First-principles data

r2SCAN+rVV10//rev-vdW-DF2 run on Al(CH₃)₂ClI* → Al(CH₃)₂I* + Cl* on Al/Cu-terminated η2-CuAl(001) (axes b < c < a) (remark: this method puts whole depositions too far uphill) finished: ΔrE for separately adsorbed species = -0.28 eV
RPBE//rev-vdW-DF2 run on AlHCl* → AlCl* + H* on Al/Ru-terminated RuAl(110) (remark: this method puts whole depositions too far uphill) finished: ΔrE for separately adsorbed species = 0.09 eV
RPBE//rev-vdW-DF2 run on the reaction AlHI2* → AlHI* + I* on Al-terminated Ni2Al3(10-11) (remark: this method puts whole depositions too far uphill) finished: ΔrE for separately adsorbed species = -0.42 eV
RPBE//rev-vdW-DF2 run on *CF₂O → *CF₂ + *O over Ir(100) (remark: not checked against measurements) finished: ΔrE for separately adsorbed species = -0.16 eV
rev-vdW-DF2 run on reaction AlH(Cp)* → Al(Cp)* + H* on Al/Cu-terminated θ-CuAl2(101) (remark: this method puts whole depositions too far uphill) finished: ΔrE for separately adsorbed species = -0.19 eV
optB88-vdW//rev-vdW-DF2 run on the reaction Al(EtCp)I* → Al(EtCp)* + I* on Al-terminated NiAl(100) (remark: this method puts whole depositions too far uphill; an adsorbate's ring lies on the surface, and has nearly left its metal) finished: ΔrE for separately adsorbed species = -0.32 eV
HSE06-D3(BJ)//r2SCAN+rVV10 run on H-terminated Ge(111) with one H per top-layer Ge atom, etch step (*Ge)SiBr3 + H(g) → *Ge• + SiHBr3(g) (H• breaking the last Si-Ge back bond, from the Si side), lateral cell area of 1.25 nm² (remark: not checked against measurements) finished: reaction energy from the separated reactants to the separated products = -0.56 eV, reaction energy from the separated reactants to the adsorbed products, before desorption = -1.15 eV, E_des of the gaseous product = 0.60 eV
rev-vdW-DF2//r2SCAN+rVV10 run on α-cristobalite SiO₂(101) terminated by 4.9 non-geminal single silanol groups per nm², reaction O-Sb(NMe2)2* + O → O-Sb(NMe2)(NMeCH2)* + OH (hydrogen abstraction by a radical; following O-H* + Sb(NMe2)3 → O-Sb(NMe2)2* + HNMe2; the grafted Sb is bonded to one O of the surface), 1.63 nm² slab cell (remark: not checked against measurements) finished: reaction energy from separated reactants to separated products = -0.73 eV
optB88-vdW//rev-vdW-DF2 run on HfSi(210) surface step from HfF₂* + H* to HfF* + HF* (reaction on the Si-terminated slab, bulk cell b < c < a) (remark: this method puts whole depositions too far uphill) finished: ΔrE for separately adsorbed species = 2.39 eV
r2SCAN+rVV10//rev-vdW-DF2 run on *CCF₃ → *CCF₂ + *F over Rh(100) (remark: not checked against measurements) finished: ΔrE for separately adsorbed species = -0.01 eV
optB88-vdW//rev-vdW-DF2 run on surface reaction Ni(CH₂CHCH₂)₂* + H* → Ni(CH₂CHCH₂)* + CH₃CHCH₂* on NiSi(010) (setting b < a < c) with a mixed Ni/Si surface termination (remark: this method puts whole depositions too far uphill) finished: ΔrE for separately adsorbed species = -1.31 eV
RPBE//r2SCAN+rVV10 run on α-phase Al₂O₃(0001) surface after hydroxylation, with an areal density of bridging OH of 15.3 nm⁻², reaction O-H* + O-Co(C5H5)* → (O)2Co* + CpH (later ligand exchange; following O-H* + CoCp2 → O-Co(C5H5)* + CpH; the grafted Co is bonded to one O and two OH of the surface), 1.37 nm² slab cell (remark: not checked against measurements; its electronic state is in doubt; the initial surface has a lower form; the reference surface isn't in its lowest form; the surface rearranged as it relaxed) finished: reaction energy to infinitely separated products (best site among those sampled) = 1.17 eV